Q: What does DD-RSH-CAM give for P_Se (site 4 of 6) in ZrSn4S4Se6 (No. 156) (1 out of 18) (remark: doubtful)?
A: The computed widest gap near the Fermi level is 0.676 eV, the net spin moment of the cell is 0.000 μB and the largest spin moment on one atom is 0.000 μB.

Q: What does rev-vdW-DF2 give for a freestanding sheet of BeTlSbCl6 (No. 143) (1 ML) (remark: doubtful)?
A: The ionization energy is 4.90 eV.